Calculated properties

Cs3Sb2Br9 (P-3m1, no. 164), gap: G0W0, wavelength: 589, thickness: 500
functional: r²SCAN+rVV10 with independent particles and G0W0's gap, at long wavelengths
independent-particle refractive index in the long-wavelength limit: 2.07
long-wavelength birefringence in the independent-particle approximation: 0.007

LiScGeS4 (Pnma, no. 62), gap: G0W0, wavelength: 589, thickness: 500
functional: r²SCAN with independent particles and G0W0's gap, at long wavelengths
independent-particle refractive index in the long-wavelength limit: 2.29
long-wavelength birefringence in the independent-particle approximation: 0.161

G-La2Si2O7 (P21/c), gap: HSE06, wavelength: 265, thickness: 500
functional: r²SCAN with independent particles and HSE06's gap, at long wavelengths
independent-particle refractive index in the long-wavelength limit: 1.74
long-wavelength birefringence in the independent-particle approximation: 0.002
measured: La2Si2O7 (phase not stated): refractive index = 1.752 (at 589 nm, least principal value)

Ba2YGaTe5 (Cmc21), gap: G0W0, wavelength: 589, thickness: 500
functional: r²SCAN with independent particles and G0W0's gap, at long wavelengths
independent-particle refractive index in the long-wavelength limit: 2.60
long-wavelength birefringence in the independent-particle approximation: 0.113

Mg2HfSe4 (Cmmm), gap: HSE06, wavelength: 589, thickness: 500
functional: r²SCAN+rVV10 with independent particles and HSE06's gap, at long wavelengths
independent-particle refractive index in the long-wavelength limit: 2.66
long-wavelength birefringence in the independent-particle approximation: 0.254

MgZnScAlS5 (P3m1, no. 156), gap: HSE06, wavelength: 589, thickness: 500
functional: r²SCAN with independent particles and HSE06's gap, at long wavelengths
independent-particle refractive index in the long-wavelength limit: 2.35
long-wavelength birefringence in the independent-particle approximation: 0.009

Be15Al4O21 (Cm, no. 8), gap: HSE06, wavelength: 150, thickness: 500
functional: r²SCAN with independent particles and HSE06's gap, at long wavelengths
independent-particle refractive index in the long-wavelength limit: 1.68
long-wavelength birefringence in the independent-particle approximation: 0.004

wurtzite MgTe (P63mc, no. 186), gap: G0W0, wavelength: 589, thickness: 500
functional: r²SCAN+rVV10 with independent particles and G0W0's gap, at long wavelengths
independent-particle refractive index in the long-wavelength limit: 2.17
long-wavelength birefringence in the independent-particle approximation: 0.014

Rb4NaGeO3(NH)(NH2) (P-1, no. 2), gap: HSE06, wavelength: 589, thickness: 500
functional: r²SCAN with independent particles and HSE06's gap, at long wavelengths
independent-particle refractive index in the long-wavelength limit: 1.65
long-wavelength birefringence in the independent-particle approximation: 0.030

ferberite (FeWO4) (P2/c), gap: HSE06, wavelength: 589, thickness: 500
functional: r²SCAN+U with independent particles and HSE06's gap, at long wavelengths
independent-particle refractive index in the long-wavelength limit: 2.31
long-wavelength birefringence in the independent-particle approximation: 0.162
measured: refractive index = 2.4 (ferberite, at 671 nm)

Ag2CdO4 (I41/a, no. 88), gap: HSE06, wavelength: 589, thickness: 500
functional: r²SCAN with independent particles and HSE06's gap, at long wavelengths
independent-particle refractive index in the long-wavelength limit: 2.78
long-wavelength birefringence in the independent-particle approximation: 0.367